Crystal, Symmetry, System, Functional, Remark, Result, experiment
ordered PbS0.6Se0.4, Immm, "(010) surface, 12.2 Å film", PW91, doubtful: it includes the strain energy of another functional's geometry, surface energy σ 0.2 J m-2, -
Cu3Sc, I4/mmm, "(100) surface, 3.9 Å film", PBE, -, WF 3.4 eV, -
HfWO4, P-1, "(100) surface, 5.0 Å film", r2SCAN, doubtful: it includes the strain energy of another functional's geometry, surface energy σ 2.0 J m-2, -
WTa, Cmmm, -, r2SCAN, -, heat of formation -0.1 eV per atom, -
beta-Si3N4, -, "neutral N vacancy defect (site 1 of 2), 28-atom cell, N-rich", LDA, doubtful: it includes the strain energy of another functional's geometry, formation energy E_f 6.1 eV, -
low cristobalite (SiO2), -, "(001) surface, 10.3 Å film", r2SCAN, -, ionisation energy 8.2 eV, SiO2 (amorphous): ionisation energy 9.4 eV
CsCrS2, R-3m, "(11-20) surface, 7.3 Å film", LDA, -, max. atomic spin moment m_s 3.438 Bohr magnetons, -
SnSi2CGe2, Imm2, "(100) surface, 3.8 Å film", PET-OMat-S (machine-learned potential), -, surface energy σ 0.8 J m-2, -
BN, P-6m2, "C substitutional on N (site 2 of 2), 1 in 18", rev-vdW-DF2, -, substitution energy 4.4 eV, -
ordered W0.5Mo0.5O3, P4mm, -, r2SCAN, doubtful, c-axis lattice parameter 4.014 Å, -
breithauptite (NiSb), P63/mmc, "(10-10) surface, 13.7 Å film", PBE, -, WF 4.5 eV, -
ScYLa2O6, Cm, -, LDA, -, volume per atom 14 Å³ per atom, -